First-principles data

| formula | space group | method | remark | result |
|---|---|---|---|---|
| ScP<sub>5</sub> | P2<sub>1</sub>/m | r²SCAN | without LO-TO splitting | highest-frequency Γ mode without LO–TO splitting 511 cm⁻¹ |
| K<sub>3</sub>NbS<sub>4</sub> | Pnma | r2SCAN+rVV10 | - | phonon contribution to the Helmholtz free energy (T = 50 K) 31 meV per atom; phonon contribution to the Helmholtz free energy (T = 100 K) 26 meV per atom; phonon contribution to the Helmholtz free energy (T = 200 K) 3 meV per atom; phonon contribution to the Helmholtz free energy (T = 298 K) -30 meV per atom; phonon contribution to the Helmholtz free energy (T = 600 K) -173 meV per atom; phonon contribution to the Helmholtz free energy (T = 1000 K) -423 meV per atom |